r2SCAN gives the (1 0 0) facet of AlGa<sub>4</sub>As<sub>5</sub> (space group I-4) (18.0 Å slab) an IP of 4.67 eV.